Computed values

When layered hexagonal Zn0.67Mg0.33O, held flat, with Al substituted on 8.33% of cation sites and 4.17% of cation sites left vacant for charge compensation (zero stress, one Zn26Mg16Al4O48 special quasirandom structure (SQS)) is calculated with r2SCAN+rVV10, the effective coordination number of Zn is 4.6, the mean Zn bond length is 2.031 angstrom, the effective coordination number of Mg is 4.6, the mean Mg bond length is 2.015 angstrom, the effective coordination number of Al is 4.4 and the mean Al bond length is 1.843 angstrom.
When layered hexagonal phase of Al0.75Sc0.25N containing zinc at 4.17% and silicon at 4.17% of the cation sites, constrained to stay flat (zero stress, one Al32Sc12Si2Zn2N48 special quasirandom structure (SQS)) is calculated with r2SCAN+rVV10, the effective coordination number of Zn is 4.4, the mean Zn bond length is 2.075 angstrom, the effective coordination number of N is 4.5 and the mean N bond length is 1.988 angstrom.